crystal & space group & system & method & result \\
\hline
Al$_{4}$AuCu$_{5}$Ga$_{2}$O$_{12}$ & P2/m & N-for-O substitution (N$_\text{O}$) & r²SCAN, against HSE06's band edges & dopant acceptor level above the VBM 0.15 eV; distance of the deepest charge transition level from the closer band edge 0.15 eV \\
boron monosulfide (BS) & R$\bar{3}$m & - & HSE06 & formation energy per atom -0.47 eV atom⁻¹ \\
Zr2Fe3Ni & R-3m & (10-17) surface & r2SCAN & surface energy γ 2.39 J m-2 \\
Cd$_{2}$SeTe(110) surface & P$\bar{4}$m2 & - & r²SCAN+rVV10 & surface energy γ 0.47 J m-2 \\